Simulation summary

According to r2SCAN ΔSCF on r2SCAN+rVV10 geometries, an In atom (bonded to 2 C and N, and to O of the surface) of intact adsorbed (3-dimethylaminopropyl)dimethylindium on bare amorphous InGaZnO4 substrate (θ = 0.86 nm⁻²) (remark: its lab check passed, but had no case like this; one small patch, and a learned potential made the glass; partly dissociated, with a bond stretched by over 18%; its calibration, in a metal, may not carry over; at best metastable, as a reacted form is lower) has a core-level In 3d5/2 binding energy (from the vacuum level of the adsorbate-free surface, calibrated to one measured line) of 450.80 eV.
According to r2SCAN+rVV10, the reaction Ge2H6(g) → Ge2H5* + H* (dissociative adsorption) at neighbouring atoms of two dimers in one row (bare Ge and bare Ge) on clean Ge(001)-2x1 (2.56 nm² supercell) (remark: not checked against measurements) has an adsorption energy before reaction (negative if bound) of -0.61 eV and a reaction energy (from the separated reactants to the product) of -1.71 eV.
According to HSE06 on r2SCAN geometries, an O atom (bonded to 2 In and 2 Zn; 3.63 Å from the defect) (the lower in coupling of 2 such) at an O vacancy (charge 0; the missing O was bonded to 2 In and 2 Zn; nearest metals Zn at 1.7 Å, In at 1.8 Å, In at 2.0 Å, Zn at 2.4 Å and Zn at 3.1 Å) in amorphous oxide with a metal composition of In:Ga:Zn = 5:1:6 (remark: such values missed their lab check; a learned potential made the glass; the sign means little, as η is near 1) has a quadrupole coupling C_Q of ¹⁷O of -2.26 MHz.
According to HSE06, a pair made of a F dopant on an O site and a vacant Si site (F_{O}–Va_{Si}) in sinoite (Si2N2O) (charge -1, spin 1, about C1 symmetry, nucleus: N with 2 Si at 1.68 to 1.69 Å, with the most spin) has a principal ¹⁴N hyperfine value (smallest in size) of 6.02 MHz, a principal ¹⁴N hyperfine value (middle in size) of 6.63 MHz, a principal ¹⁴N hyperfine value (largest in size) of 62.0 MHz and a core-polarization part of the isotropic ¹⁴N hyperfine coupling of -18.2 MHz.
At the LDA on r2SCAN geometries level, 1/6[11-2](111) slip in BAs (space group F-43m) (slip between the narrowly spaced planes (glide set), 10×10²⁰ valence-band holes per cubic centimetre) (remark: not checked against measurements) shows a unstable stacking fault energy (relaxed only along the normal) of 2147 mJ/m² and a fault energy after the whole slip (relaxed only along the normal) of 27.8 mJ/m².
At the ωB97M-V/C-PCM//B3LYP-D4 level, the aqueous cleavage of the Ge-O bond of GeH(GeH3)2-OH (a cluster model of germanium) by H2O2 (keeping its O-O bond) (3 further explicit waters, etchant at 1 mol/L, associative path) (remark: this method missed its lab check; the change with temperature is unreliable) shows a log10 of the Eyring rate per bond in s⁻¹ (80 °C, 1 mol/L of etchant) of -4.7.
According to LAK on r2SCAN geometries, an O atom (bonded to 4 In at 2.08 to 2.29 Å) in amorphous In-Ga oxide (In:Ga = 3:1) (defect-free, quenched sample 1) (remark: such values missed their lab check; a learned potential made the glass) has a quadrupole coupling C_Q of ¹⁷O of 2.08 MHz.
According to HSE06, an Au dopant on a Hf site (Au_{Hf}) in monoclinic HfO2 (charge 0, spin 1/2, about C1 symmetry, nucleus: Au with 4 O at 1.94 to 2.01 Å, part of the defect, 3.01 Å from the atom with the most spin) (remark: this charge is never the stable one) has a net spin on the atom (in its Voronoi cell) of 0.010 electrons, a net p spin on the atom (in its PAW sphere) of -0.001 electrons and a net d spin on the atom (in its PAW sphere) of 0.010 electrons.
According to PBEsol, Ca-substituted perovskite SrTiO3 (4 Ca on Sr sites per 8 formula units) (one quasi-random cell, (001) film at +3% biaxial strain, space group Pm) (remark: not checked against measurements; for one orientation of the dopants) has a lowest zone-center optical phonon (40-atom cell, no LO-TO splitting) of 55 cm-1 and a highest zone-center optical phonon (40-atom cell, no LO-TO splitting) of 800 cm-1.
At the HSE06 level, a pair made of a vacant O site and H in an interstitial position (Va_{O}–H_{i}) in hafnon (HfSiO4) (charge -2, spin 1/2, about C1 symmetry, nucleus: O with 1 Si at 1.62 Å and 2 Hf at 2.17 to 2.19 Å, 3.7 Å from the atom with the most spin) shows a principal ¹⁷O hyperfine value (smallest in size) of -8.64 MHz, a principal ¹⁷O hyperfine value (middle in size) of -8.86 MHz, a principal ¹⁷O hyperfine value (largest in size) of -16.3 MHz and a core-polarization part of the isotropic ¹⁷O hyperfine coupling of 1.53 MHz.
At the ωB97M-V with measured sublimation enthalpies and rev-vdW-DF2's formation energy of the solid level, the reaction TiCpCl3(g) + 2 SiH3CH3(g) → TiSi2(s) + 7/5 CpH(g) + 14/5 H2(g) + 3 HCl(g) (remark: this method missed its lab check) shows a reaction enthalpy at 298 K of 3.79 eV.
At the rev-vdW-DF2 level, O at a subsurface interstitial site of the Ni/Si-terminated NiSi(111) surface (axes b < a < c, 1.3 O atoms/nm², most stable site up to 2.15 Å deep) (remark: a host atom moved far off its site; metastable, as a structure with a displaced host atom lies over 1 eV lower) shows a vibrational frequency of O in the fixed host (lowest of three modes) of 395 cm⁻¹, a vibrational frequency of O in the fixed host (middle of three modes) of 438 cm⁻¹ and a vibrational frequency of O in the fixed host (highest of three modes) of 546 cm⁻¹.